We ran rVV10 on Pt substituting for Pd in 1T-PdSe2 (space group P-3m1) (1 in 9) and found that its D(E) averaged from about 0.4 eV below to about 0.4 eV above E_F is 0.420 states/eV per atom.
When a W-on-In substitution in orthorhombic indium monosulfide (1 of 16 replaced) is calculated with DD-r2SCANH, the total magnetization of the cell is 3 Bohr magnetons and the max. atomic spin moment m_s is 1.954 Bohr magnetons.